First-principles data

Formula, Symmetry, Case, Theory, Remark, γ_surf [J m⁻²], observed
wurtzite HgTe(101̄0) slab, -, 4.0 Å film, PBEsol+D3, -, 0.38, -
TiTaAl4, Amm2, "(010) surface, 5.8 Å film", DFT-PBE, doubtful: it includes the strain energy of another functional's geometry, 1.76, -
β-Si₃N₄(0001) slab, -, 5.8 Å film, DFT-r2SCAN, doubtful: it includes the strain energy of another functional's geometry, 2.94, Si3N4 (phase not stated): mean surface energy 1.8 J/m² (clean powder surface)
Mg2SnSiN4, I-4, "(100) surface, 11.8 Å film", WC, doubtful: it includes the strain energy of another functional's geometry, 2.95, -